DFT results

1. Pb4Ti3TeO13 (space group R3m): r2SCAN shifted to the HSE06 gap theoretical optical absorption onset relative to E_g 0.95 eV, direct absorption edge (α = 10 μm⁻¹) 3.79 eV, absorption coefficient at 589 nm from direct transitions 0.00 per μm, maximum theoretical PV efficiency for a 0.5-micrometer-thick absorber (direct absorption only) 1.5 %
2. K2Na3I5 (space group C2/m): r2SCAN+rVV10 average QTAIM atomic volume of K 23.3 Å^3, average QTAIM atomic volume of Na 10.5 Å^3, average QTAIM atomic volume of I 59.0 Å^3
3. RbHg2 (space group Imma): DFT-r2SCAN stiffness coefficient c44 7.4 GPa, stiffness coefficient c55 7.6 GPa, stiffness coefficient c66 6.9 GPa
4. KMgRhF6 (space group Imma): DFT-r2SCAN average QTAIM charge of K 0.94 e, average QTAIM charge of Mg 1.79 e, average QTAIM charge of Rh 1.68 e, average QTAIM charge of F -0.74 e
5. La2Rh2Zn (space group Immm): DFT-r2SCAN real permittivity ε′ at 633 nm 3.7, imaginary part of the relative permittivity at 633 nm 15
6. Na2CeCoF8 (space group P2/m): r2SCAN+U average QTAIM charge of Na 0.91 e, average QTAIM charge of Ce 2.67 e, average QTAIM charge of Co 1.57 e, average QTAIM charge of F -0.76 e
7. Bi2Sn3S8 (space group C2/m): r2SCAN+rVV10 average QTAIM charge of Bi 1.38 e, average QTAIM charge of Sn 1.52 e, average QTAIM charge of S -0.92 e
8. Y6InSe3S2 (space group C2/m): DFT-r2SCAN elastic shear modulus 42.5 GPa, Young's modulus E 108 GPa, Poisson's coefficient ν 0.27, crystal density 5.46 g/cc, B 76.7 GPa, A^U 1.6